{"formula": "orthorhombic Au5 Ge6 Pd3 Sn2 Sr4", "sg": "Fmm2", "xc": "PBEsol", "density of states within about 0.4 eV of the Fermi level [states/eV per atom]": 0.434}
{"formula": "monoclinic zinc platinum bismuth oxide (ZnPtBi₂O₈)", "sg": "P2/m", "xc": "optPBE-vdW", "remark": "doubtful: the average over energy may be far from the value at the Fermi level itself, and can even change the other way", "density of states within about 0.4 eV of the Fermi level [states/eV per atom]": 0.280}
{"formula": "W5MoN6", "sg": "P3m1", "case": "-2% biaxial strain in the (0001) plane", "xc": "HSE06", "density of states within about 0.4 eV of the Fermi level [states/eV per atom]": 0.533}
{"formula": "triclinic C₈H₆N₂O₂Te₄", "sg": "P1̄", "xc": "HSE06+D3(BJ)", "density of states within about 0.4 eV of the Fermi level [states/eV per atom]": 0.057}